Relaxed structures from a DFT study of these cases, among others:
- a parallel bilayer of CdI2-type ZnBr2 on SnSe2 in AbC AbC stacking; sites lettered from the bottom, anions in capitals, strained to a common lattice
- a parallel bilayer of CdI2-type ZnBr2 on SnSe2 in AbC BcA stacking; sites lettered from the bottom, anions in capitals, strained to a common lattice
- a parallel bilayer of CdI2-type ZnBr2 on SnSe2 midway between AbC AbC and AbC BcA stacking; sites lettered from the bottom, anions in capitals, strained to a common lattice
- a parallel bilayer of CdI2-type ZnBr2 on SnSe2 in AbC CaB stacking; sites lettered from the bottom, anions in capitals, strained to a common lattice
- a parallel bilayer of CdI2-type ZnBr2 on SnSe2 sliding from AbC AbC to AbC BcA stacking; sites lettered from the bottom, anions in capitals, strained to a common lattice
- a parallel bilayer of CdI2-type ZnBr2 on SnSe2 with its upper layer shifted 1/6 of the cell's long diagonal from AbC CaB stacking; sites lettered from the bottom, anions in capitals, strained to a common lattice
- a parallel bilayer of CdI2-type ZnBr2 on SnSe2 with its upper layer shifted 5/12 of the cell's long diagonal from AbC CaB stacking; sites lettered from the bottom, anions in capitals, strained to a common lattice
- a parallel bilayer of CdI2-type ZnBr2 on SnSe2 with its upper layer shifted 7/12 of the cell's long diagonal from AbC CaB stacking; sites lettered from the bottom, anions in capitals, strained to a common lattice

They can include metastable forms, forms that only their symmetry keeps from distorting, and reference structures, such as a clean host or a free molecule. Many lattices were held, and may come from another functional.

A free-standing sheet (2 Br and 1 Zn atoms), relaxed in r2SCAN+rVV10:
3
Lattice="3.2722 -1.8892 0 3.2722 1.8892 0 0 0 17" pbc="T T F"
Br 0 0 7.04
Zn 2.181 0 8.5
Br 4.363 0 9.96

A free-standing sheet (2 Br, 2 Se, 1 Sn and 1 Zn atoms), relaxed in r2SCAN+rVV10:
6
Lattice="3.2722 -1.8892 0 3.2722 1.8892 0 0 0 24" pbc="T T F"
Se 0 0 7.003
Sn 2.181 0 8.595
Se 4.363 0 10.188
Br 4.363 0 14.075
Zn 0 0 15.536
Br 2.181 0 16.996

A free-standing sheet (2 Br, 2 Se, 1 Sn and 1 Zn atoms), relaxed in r2SCAN+rVV10 with the layers' lateral shift held:
6
Lattice="3.2722 -1.8892 0 3.2722 1.8892 0 0 0 24" pbc="T T F"
Se 0.006 0 7.14
Sn 2.184 0 8.732
Se 4.354 0 10.325
Br 5.476 0 13.938
Zn 1.078 0 15.398
Br 3.262 0 16.859

A free-standing sheet (2 Br, 2 Se, 1 Sn and 1 Zn atoms), relaxed in r2SCAN+rVV10:
6
Lattice="3.2722 -1.8892 0 3.2722 1.8892 0 0 0 24" pbc="T T F"
Se 0 0 7.317
Sn 2.181 0 8.909
Se 4.363 0 10.501
Br 0 0 13.762
Zn 2.181 0 15.222
Br 4.363 0 16.682

A free-standing sheet (2 Br, 2 Se, 1 Sn and 1 Zn atoms), relaxed in r2SCAN+rVV10 with the layers' lateral shift held:
6
Lattice="3.2722 -1.8892 0 3.2722 1.8892 0 0 0 24" pbc="T T F"
Se 6.541 0 7.289
Sn 2.18 0 8.881
Se 4.369 0 10.473
Br 0.53 0 13.79
Zn 2.737 0 15.25
Br 4.914 0 16.711

A free-standing sheet (2 Br, 2 Se, 1 Sn and 1 Zn atoms), relaxed in r2SCAN+rVV10 with the layers' lateral shift held:
6
Lattice="3.2722 -1.8892 0 3.2722 1.8892 0 0 0 24" pbc="T T F"
Se 6.542 0 7.261
Sn 2.18 0 8.853
Se 4.366 0 10.445
Br 1.084 0 13.819
Zn 3.275 0 15.278
Br 5.457 0 16.738

A free-standing sheet (2 Br, 2 Se, 1 Sn and 1 Zn atoms), relaxed in r2SCAN+rVV10 with the layers' lateral shift held:
6
Lattice="3.2722 -1.8892 0 3.2722 1.8892 0 0 0 24" pbc="T T F"
Se 0 0 7.274
Sn 2.182 0 8.866
Se 4.362 0 10.458
Br 1.638 0 13.806
Zn 3.817 0 15.265
Br 5.998 0 16.725

A free-standing sheet (2 Br, 2 Se, 1 Sn and 1 Zn atoms), relaxed in r2SCAN+rVV10:
6
Lattice="3.2722 -1.8892 0 3.2722 1.8892 0 0 0 24" pbc="T T F"
Se 0 0 7.304
Sn 2.181 0 8.896
Se 4.363 0 10.488
Br 2.181 0 13.776
Zn 4.363 0 15.235
Br 0 0 16.695

A free-standing sheet (2 Br, 2 Se, 1 Sn and 1 Zn atoms), relaxed in r2SCAN+rVV10 with the layers' lateral shift held:
6
Lattice="3.2722 -1.8892 0 3.2722 1.8892 0 0 0 24" pbc="T T F"
Se 6.54 0 7.135
Sn 2.179 0 8.727
Se 4.369 0 10.319
Br 3.253 0 13.944
Zn 5.466 0 15.404
Br 1.097 0 16.865

A free-standing sheet (2 Br and 1 Zn atoms), relaxed in rev-vdW-DF2:
3
Lattice="3.2902 -1.8996 0 3.2902 1.8996 0 0 0 17" pbc="T T F"
Br 0 0 7.027
Zn 2.193 0 8.5
Br 4.387 0 9.973

A free-standing sheet (2 Br, 2 Se, 1 Sn and 1 Zn atoms), relaxed in rev-vdW-DF2:
6
Lattice="3.2902 -1.8996 0 3.2902 1.8996 0 0 0 24" pbc="T T F"
Se 0 0 7
Sn 2.193 0 8.617
Se 4.387 0 10.236
Br 4.387 0 14.051
Zn 0 0 15.526
Br 2.193 0 17

A free-standing sheet (2 Br, 2 Se, 1 Sn and 1 Zn atoms), relaxed in rev-vdW-DF2 with the layers' lateral shift held:
6
Lattice="3.2902 -1.8996 0 3.2902 1.8996 0 0 0 24" pbc="T T F"
Se 0.007 0 7.133
Sn 2.198 0 8.75
Se 4.376 0 10.368
Br 5.508 0 13.918
Zn 1.089 0 15.394
Br 3.274 0 16.867

A free-standing sheet (2 Br, 2 Se, 1 Sn and 1 Zn atoms), relaxed in rev-vdW-DF2:
6
Lattice="3.2902 -1.8996 0 3.2902 1.8996 0 0 0 24" pbc="T T F"
Se 0 0 7.323
Sn 2.193 0 8.939
Se 4.387 0 10.557
Br 0 0 13.729
Zn 2.193 0 15.204
Br 4.387 0 16.677

A free-standing sheet (2 Br, 2 Se, 1 Sn and 1 Zn atoms), relaxed in rev-vdW-DF2 with the layers' lateral shift held:
6
Lattice="3.2902 -1.8996 0 3.2902 1.8996 0 0 0 24" pbc="T T F"
Se 6.575 0 7.285
Sn 2.19 0 8.902
Se 4.395 0 10.52
Br 0.533 0 13.767
Zn 2.747 0 15.241
Br 4.946 0 16.714

A free-standing sheet (2 Br, 2 Se, 1 Sn and 1 Zn atoms), relaxed in rev-vdW-DF2 with the layers' lateral shift held:
6
Lattice="3.2902 -1.8996 0 3.2902 1.8996 0 0 0 24" pbc="T T F"
Se 6.576 0 7.253
Sn 2.192 0 8.87
Se 4.393 0 10.488
Br 1.089 0 13.799
Zn 3.293 0 15.273
Br 5.489 0 16.747

A free-standing sheet (2 Br, 2 Se, 1 Sn and 1 Zn atoms), relaxed in rev-vdW-DF2 with the layers' lateral shift held:
6
Lattice="3.2902 -1.8996 0 3.2902 1.8996 0 0 0 24" pbc="T T F"
Se -0.001 0 7.265
Sn 2.194 0 8.881
Se 4.387 0 10.498
Br 1.646 0 13.788
Zn 3.838 0 15.262
Br 6.031 0 16.735

A free-standing sheet (2 Br, 2 Se, 1 Sn and 1 Zn atoms), relaxed in rev-vdW-DF2:
6
Lattice="3.2902 -1.8996 0 3.2902 1.8996 0 0 0 24" pbc="T T F"
Se 0 0 7.292
Sn 2.193 0 8.908
Se 4.387 0 10.525
Br 2.193 0 13.761
Zn 4.387 0 15.236
Br 0 0 16.708

A free-standing sheet (2 Br, 2 Se, 1 Sn and 1 Zn atoms), relaxed in rev-vdW-DF2 with the layers' lateral shift held:
6
Lattice="3.2902 -1.8996 0 3.2902 1.8996 0 0 0 24" pbc="T T F"
Se 6.576 0 7.124
Sn 2.19 0 8.741
Se 4.394 0 10.36
Br 3.273 0 13.927
Zn 5.49 0 15.402
Br 1.108 0 16.876

A free-standing sheet (2 Se and 1 Sn atoms), relaxed in optB86b-vdW:
3
Lattice="3.2827 -1.8953 0 3.2827 1.8953 0 0 0 18" pbc="T T F"
Se 0 0 7.383
Sn 2.188 0 9
Se 4.377 0 10.617

A free-standing sheet (2 Br and 1 Zn atoms), relaxed in optB86b-vdW:
3
Lattice="3.2827 -1.8953 0 3.2827 1.8953 0 0 0 17" pbc="T T F"
Br 0 0 7.026
Zn 2.188 0 8.5
Br 4.377 0 9.974

A free-standing sheet (2 Br, 2 Se, 1 Sn and 1 Zn atoms), relaxed in optB86b-vdW:
6
Lattice="3.2827 -1.8953 0 3.2827 1.8953 0 0 0 24" pbc="T T F"
Se 0 0 7.005
Sn 2.188 0 8.622
Se 4.377 0 10.242
Br 4.377 0 14.046
Zn 0 0 15.521
Br 2.188 0 16.995

A free-standing sheet (2 Br, 2 Se, 1 Sn and 1 Zn atoms), relaxed in optB86b-vdW with the layers' lateral shift held:
6
Lattice="3.2827 -1.8953 0 3.2827 1.8953 0 0 0 24" pbc="T T F"
Se 0.007 0 7.134
Sn 2.193 0 8.752
Se 4.365 0 10.371
Br 5.495 0 13.916
Zn 1.087 0 15.392
Br 3.266 0 16.866

A free-standing sheet (2 Br, 2 Se, 1 Sn and 1 Zn atoms), relaxed in optB86b-vdW:
6
Lattice="3.2827 -1.8953 0 3.2827 1.8953 0 0 0 24" pbc="T T F"
Se 0 0 7.321
Sn 2.188 0 8.938
Se 4.377 0 10.556
Br 0 0 13.731
Zn 2.188 0 15.206
Br 4.377 0 16.679

A free-standing sheet (2 Br, 2 Se, 1 Sn and 1 Zn atoms), relaxed in optB86b-vdW with the layers' lateral shift held:
6
Lattice="3.2827 -1.8953 0 3.2827 1.8953 0 0 0 24" pbc="T T F"
Se 6.56 0 7.285
Sn 2.185 0 8.903
Se 4.385 0 10.521
Br 0.532 0 13.766
Zn 2.74 0 15.241
Br 4.934 0 16.715

A free-standing sheet (2 Br, 2 Se, 1 Sn and 1 Zn atoms), relaxed in optB86b-vdW with the layers' lateral shift held:
6
Lattice="3.2827 -1.8953 0 3.2827 1.8953 0 0 0 24" pbc="T T F"
Se 6.561 0 7.253
Sn 2.187 0 8.87
Se 4.383 0 10.489
Br 1.086 0 13.799
Zn 3.285 0 15.273
Br 5.477 0 16.747

A free-standing sheet (2 Br, 2 Se, 1 Sn and 1 Zn atoms), relaxed in optB86b-vdW with the layers' lateral shift held:
6
Lattice="3.2827 -1.8953 0 3.2827 1.8953 0 0 0 24" pbc="T T F"
Se 0 0 7.264
Sn 2.189 0 8.881
Se 4.377 0 10.5
Br 1.643 0 13.788
Zn 3.829 0 15.262
Br 6.017 0 16.736

A free-standing sheet (2 Br, 2 Se, 1 Sn and 1 Zn atoms), relaxed in optB86b-vdW:
6
Lattice="3.2827 -1.8953 0 3.2827 1.8953 0 0 0 24" pbc="T T F"
Se 0 0 7.293
Sn 2.188 0 8.91
Se 4.377 0 10.528
Br 2.188 0 13.76
Zn 4.377 0 15.234
Br 0 0 16.707

A free-standing sheet (2 Br, 2 Se, 1 Sn and 1 Zn atoms), relaxed in optB86b-vdW with the layers' lateral shift held:
6
Lattice="3.2827 -1.8953 0 3.2827 1.8953 0 0 0 24" pbc="T T F"
Se 6.561 0 7.126
Sn 2.185 0 8.744
Se 4.385 0 10.363
Br 3.265 0 13.924
Zn 5.477 0 15.4
Br 1.106 0 16.873

A free-standing sheet (2 Br and 1 Zn atoms), relaxed in LDA:
3
Lattice="3.2226 -1.8606 0 3.2226 1.8606 0 0 0 17" pbc="T T F"
Br 0 0 7.064
Zn 2.148 0 8.5
Br 4.297 0 9.936

A free-standing sheet (2 Br, 2 Se, 1 Sn and 1 Zn atoms), relaxed in LDA:
6
Lattice="3.2226 -1.8606 0 3.2226 1.8606 0 0 0 24" pbc="T T F"
Se 0 0 7.091
Sn 2.148 0 8.691
Se 4.297 0 10.293
Br 4.297 0 14.033
Zn 0 0 15.472
Br 2.148 0 16.909

A free-standing sheet (2 Br, 2 Se, 1 Sn and 1 Zn atoms), relaxed in LDA with the layers' lateral shift held:
6
Lattice="3.2226 -1.8606 0 3.2226 1.8606 0 0 0 24" pbc="T T F"
Se 0.006 0 7.228
Sn 2.152 0 8.827
Se 4.288 0 10.43
Br 5.386 0 13.897
Zn 1.069 0 15.336
Br 3.213 0 16.772

A free-standing sheet (2 Br, 2 Se, 1 Sn and 1 Zn atoms), relaxed in LDA:
6
Lattice="3.2226 -1.8606 0 3.2226 1.8606 0 0 0 24" pbc="T T F"
Se 0 0 7.436
Sn 2.148 0 9.035
Se 4.297 0 10.637
Br 0 0 13.689
Zn 2.148 0 15.128
Br 4.297 0 16.564

A free-standing sheet (2 Br, 2 Se, 1 Sn and 1 Zn atoms), relaxed in LDA with the layers' lateral shift held:
6
Lattice="3.2226 -1.8606 0 3.2226 1.8606 0 0 0 24" pbc="T T F"
Se 6.44 0 7.401
Sn 2.146 0 9
Se 4.305 0 10.602
Br 0.524 0 13.724
Zn 2.69 0 15.163
Br 4.843 0 16.599

A free-standing sheet (2 Br, 2 Se, 1 Sn and 1 Zn atoms), relaxed in LDA with the layers' lateral shift held:
6
Lattice="3.2226 -1.8606 0 3.2226 1.8606 0 0 0 24" pbc="T T F"
Se 6.441 0 7.359
Sn 2.147 0 8.958
Se 4.302 0 10.561
Br 1.066 0 13.766
Zn 3.225 0 15.204
Br 5.377 0 16.641

A free-standing sheet (2 Br, 2 Se, 1 Sn and 1 Zn atoms), relaxed in LDA with the layers' lateral shift held:
6
Lattice="3.2226 -1.8606 0 3.2226 1.8606 0 0 0 24" pbc="T T F"
Se 6.444 0 7.371
Sn 2.148 0 8.97
Se 4.298 0 10.572
Br 1.611 0 13.754
Zn 3.759 0 15.193
Br 5.908 0 16.629

A free-standing sheet (2 Br, 2 Se, 1 Sn and 1 Zn atoms), relaxed in LDA:
6
Lattice="3.2226 -1.8606 0 3.2226 1.8606 0 0 0 24" pbc="T T F"
Se 0 0 7.402
Sn 2.148 0 9.001
Se 4.297 0 10.603
Br 2.148 0 13.723
Zn 4.297 0 15.162
Br 0 0 16.598

A free-standing sheet (2 Br, 2 Se, 1 Sn and 1 Zn atoms), relaxed in LDA with the layers' lateral shift held:
6
Lattice="3.2226 -1.8606 0 3.2226 1.8606 0 0 0 24" pbc="T T F"
Se 6.443 0 7.216
Sn 2.146 0 8.816
Se 4.302 0 10.418
Br 3.213 0 13.908
Zn 5.375 0 15.347
Br 1.08 0 16.783

A free-standing sheet (2 Br, 2 Se, 1 Sn and 1 Zn atoms), relaxed in r2SCAN+rVV10 with the layers' lateral shift held:
6
Lattice="3.2722 -1.8892 0 3.2722 1.8892 0 0 0 24" pbc="T T F"
Se 3.27 1.884 7.204
Sn 2.181 -0.003 8.796
Se 4.366 0.009 10.389
Br 1.085 0.46 13.875
Zn 3.275 0.476 15.336
Br 5.456 0.481 16.796
